Computed values

Within LDA on r2SCAN+rVV10 geometries, a substrate-free ZrO2 film 5 cation layers thick, cut parallel to the (111) plane of the non-polar Pbcn crystal (indexed on a 5.0 × 5.6 × 5.2 Å cell, with 1 HF taken up on each face per 48 Å² cell) (remark: not checked against measurements) is found to have a bulk energy of the parent phase with respect to monoclinic P21/c bulk of 198.1 meV per cation.
a substrate-free HfO2 film with a thickness of 2 cation layers, cut parallel to the (100) plane of the polar Pca21 crystal (polar axis c, in-plane lattice relaxed, with areas as cut, bare) was studied in r2SCAN+rVV10 (remark: not checked against measurements), where its bulk energy of the parent phase with respect to monoclinic P21/c bulk equals 44.8 meV per cation.
Within one-shot HSE06 on r2SCAN+rVV10 orbitals and geometries, a substrate-free Hf0.5Zr0.5O2 film 4 cation layers thick, cut parallel to the (111) plane of the non-polar Pbcn crystal (indexed on a 4.9 × 5.7 × 5.2 Å cell, Hf and Zr in alternate planes, bare) (remark: not checked against measurements) is found to have a bulk energy of the parent phase with respect to monoclinic P21/c bulk of 82.2 meV per cation.